Computed values

Ru at the coincidence interface of Rh(111) with Ti(0001), substituting on the most compressed Rh site, one solute atom per 1.00 nm², matched at 16:13 surface cells, rotated by 13.9°, Ti strained by 1.6% and 1.6% by r2SCAN (remark: not checked against measurements; an idealized interface, with no sites tried inside the Ti; a lower structure may exist) → segregation energy from a substitutional site in bulk Rh (negative if bound) 0.13 eV
NiSi(010) (clean surface, Pnma indexing, b = shortest axis), F atom (in C4F5; bonded to C; F-C 1.42 Å; one of 4 alike) of reacted hexafluorobutadiene (split into C4F5 (on Ni and Si) and F (on Si)), coverage 0.89 × 10¹⁴ cm⁻² by r2SCAN ΔSCF on r2SCAN+rVV10 geometries (remark: not checked against measurements; the thin slab distorts; the surface is metastable, as it has a lower form; other products may be lower) → core-level F 1s binding-energy shift (relative to F bonded to C in gaseous C4F6, F-C 1.31 Å, after adding the adsorbate-free surface's work function) -4.32 eV, initial-state part of the F 1s shift (relative to F bonded to C in gaseous C4F6, F-C 1.31 Å, after adding the adsorbate-free surface's work function) -1.40 eV, final-state (screening) part of the F 1s shift (relative to F bonded to C in gaseous C4F6, F-C 1.31 Å, after adding the adsorbate-free surface's work function) -2.92 eV
c-silicon, N–Zn defect pair (N_Si–Zn_Si), total magnetic moment 1 μB for q = 0 and 0 μB for q = -1 by DD-r2SCAN (remark: such values missed their lab check) → vertical emission energy if radiative (electron capture at charge 0) 0.74 eV, vertical photoionization energy (hole release from charge 0) 0.40 eV
PbZrO3 (Pbam), interstitial N by HSE06 (remark: a lower state may be missing; the guest may have taken a host atom's site; a further charge may be stable; this method missed its lab check) → lowest stable charge -3 e
a-SnO₂, one N2 molecule, at one cell's bottleneck, in a ring of 5 Sn and 5 O atoms, centred 1.75 Å from the nearest atom of the undisturbed glass, closest contact N to O 2.25 Å by r2SCAN on r2SCAN+rVV10 geometries (remark: not checked against measurements; a learned potential made the glass; bonds of the glass change; for the intact gas, which may also react with the glass) → barrier to permeation (highest point of the easiest path through the glass, relative to the free gas) 5.36 eV, barrier to diffusion (highest point of the easiest path through the glass, relative to the lowest site) 3.47 eV
the reaction SiH3N(CH3)2* → N(CH3)2* + SiH3* on Si/Ti-terminated Ti5Si3(0001) by harmonic transition-state theory on RPBE//rev-vdW-DF2 (remark: the program warned about an electronic state; it probably has a faster way to split) → log10 of the forward rate constant in s⁻¹ (200 °C) 6.5, log10 of the forward rate constant in s⁻¹ (300 °C) 7.7, log10 of the forward rate constant in s⁻¹ (400 °C) 8.5, log10 of the backward rate constant in s⁻¹ (300 °C, per site at unit coverages) 5.4, log10 of the reaction probability per collision from the gas (300 °C) 0.0
the reaction cyclo[CCCH2CHCCHCH2CH]* → cyclo[CCCHCH2CHCCHCH]* + H* on Pt(111) by optB88-vdW//rev-vdW-DF2 (remark: not checked against measurements) → reaction energy (each species adsorbed separately) 0.21 eV
the reaction Ni(EtCp)2(g) + 28 N2O(g) → Ni(s) + 14 CO2(g) + 9 H2(g) + 28 N2(g) by optB88-vdW//rev-vdW-DF2 (remark: this method missed its lab check, putting depositions too far uphill) → electronic reaction energy -65.77 eV, reaction free energy with each gas at 1 bar (200 °C) -83.11 eV, reaction free energy with each gas at 1 bar (300 °C) -86.14 eV, reaction free energy with each gas at 1 bar (400 °C) -89.23 eV